Q: What does r2SCAN give for Sc₄NiPd₂Ag (R3̄m)?
A: The size of the Pd NMR quadrupolar coupling C_Q is 3.86 MHz, the highest-frequency Pd NQR line is 1.16 MHz, the principal component of the electric field gradient at the silver site is -1.56 ×10²¹ V/m² and the silver electric field gradient (EFG) asymmetry parameter is 0.00.

Task: estimate the r²SCAN+rVV10 result for ordered Mg₀.₅Zn₀.₅Te (I4̄2d).
Answer: size of the Zn NMR quadrupolar coupling C_Q 0.721 MHz, highest-frequency Zn NQR line 0.216 MHz, principal component of the electric field gradient at the tellurium site -10.8 ×10²¹ V/m² and tellurium electric field gradient (EFG) asymmetry parameter 0.95

Task: estimate the r²SCAN+rVV10 result for AuBiSb (P2₁3).
Answer: size of the Sb NMR quadrupolar coupling C_Q 52.2 MHz and highest-frequency Sb NQR line 15.7 MHz

Task: estimate the r²SCAN+rVV10 result for ZnInCl₅ (C2/c).
Answer: size of the In NMR quadrupolar coupling C_Q 80.7 MHz and highest-frequency In NQR line 13.3 MHz

Q: What does r²SCAN+U+rVV10 give for NH₄Co(HCO₂)Cl₂ (C2/c)?
A: The size of the Co NMR quadrupolar coupling C_Q is 92.8 MHz, the highest-frequency Co NQR line is 19.5 MHz, the principal component of the electric field gradient at the carbon site is 4.33 ×10²¹ V/m², the carbon electric field gradient (EFG) asymmetry parameter is 0.66, the principal component of the electric field gradient at the oxygen site is -11.3 ×10²¹ V/m² and the oxygen electric field gradient (EFG) asymmetry parameter is 0.71.

Q: What does r2SCAN give for Mg2Co3Sb (R-3m)?
A: The size of the Co NMR quadrupolar coupling C_Q is 29.7 MHz, the highest-frequency Co NQR line is 6.13 MHz, the principal component of the electric field gradient at the antimony site is -9.78 ×10²¹ V/m², the antimony electric field gradient (EFG) asymmetry parameter is 0.00, the size of the Sb NMR quadrupolar coupling C_Q is 128 MHz and the highest-frequency Sb NQR line is 38.5 MHz.

Task: estimate the r2SCAN result for ordered BaAu₂Ge₀.₅Si₁.₅ (P4̄m2).
Answer: size of the Ge NMR quadrupolar coupling C_Q 48.7 MHz and highest-frequency Ge NQR line 8.11 MHz

Q: What does r2SCAN give for YScCu₂Ga₂ (P3̄m1)?
A: The size of the Ga NMR quadrupolar coupling C_Q is 38.3 MHz and the highest-frequency Ga NQR line is 19.2 MHz.